First-principles data

- amorphous InGaZnO4 with a low mass density of 5.53 g cm⁻³, O atom (bonded to 2 Ga and 1 Zn; 3.31 Å from the defect) at interstitial H (charge -1; as H on metal; nearest metals In at 1.9 Å, In at 2.0 Å, Zn at 2.2 Å, Ga at 3.2 Å and Zn at 3.3 Å): HSE06 on r2SCAN geometries (remark: such values missed their lab check; a learned potential made the glass; usually not the lowest form at this charge) quadrupole coupling C_Q of ¹⁷O 5.14 MHz